DFT results

Crystal  Symmetry  Case  Functional  Result
MnTaWO6  P42nm  -  r2SCAN+U  average vibrational frequency of the manganese atoms 194 1/cm; average vibrational frequency of the tantalum atoms 166 1/cm; average vibrational frequency of the tungsten atoms 180 1/cm; average vibrational frequency of the oxygen atoms 448 1/cm
In(TeO₃)Cl  #14  -  r2SCAN and r2SCAN+rVV10  electronic contribution to the dielectric constant 4.11; ionic dielectric constant 9.18; index of refraction 2.03; double refraction 0.227; reflectance in the transparent region below the gap 0.115; electronic polarizability 11.9 Å³ per formula unit
SrTeS₃  #33  -  r2SCAN and r2SCAN+rVV10  maximum polar-mode LO frequency ωLO 372 1/cm
HfTe₄  #124  -  PBEsol+SOC  total e–ph coupling constant 0.26; proportion of the total e-ph coupling strength λ carried by the three lowest-lying branches 25 %; critical temperature for superconductivity 0.00 K; anisotropic superconducting transition temperature 0.00 K; phonon-enhanced Sommerfeld coefficient 4.1 mJ/(K² mol of formula units); spin-summed density of states at the Fermi energy 0.28 per eV per atom
ordered Sr₀.₇₅Ca₀.₂₅S  #123  -  r2SCAN+rVV10  average vibrational frequency of the strontium atoms 128 1/cm; average vibrational frequency of the calcium atoms 161 1/cm; average vibrational frequency of the sulfur atoms 206 1/cm
Zr₃Cu₄Si₂  #189  inner-shell 3d5/2 electrons of Zr atoms  HSE06  binding energy below the Fermi energy 178.19 eV
Cu₂B₂Se₃S  #5  hole carriers  r2SCAN+SOC  thermopower S with 1e+18 carriers/cm³ at room temperature 437 μV K⁻¹; thermopower S with 1e+19 carriers/cm³ at room temperature 246 μV K⁻¹; thermopower S with 1e+20 carriers/cm³ at room temperature 100 μV K⁻¹; thermopower S with 1e+21 carriers/cm³ at room temperature 62 μV K⁻¹
Sr3Ca3As4P2  P-62m  -  HSE06+SOC  intrinsic σ/τ along the a axis at room temperature 2.2e-06 ×10¹⁸ per Ω m s; intrinsic σ/τ along the a axis at 600 K 0.0033 ×10¹⁸ per Ω m s; intrinsic σ/τ along the a axis at 900 K 0.049 ×10¹⁸ per Ω m s; intrinsic c-axis conductivity per unit relaxation time (σc/τ) at room temperature 1.4e-05 ×10¹⁸ per Ω m s; intrinsic c-axis conductivity per unit relaxation time (σc/τ) at T = 600 K 0.022 ×10¹⁸ per Ω m s; intrinsic c-axis conductivity per unit relaxation time (σc/τ) at T = 900 K 0.36 ×10¹⁸ per Ω m s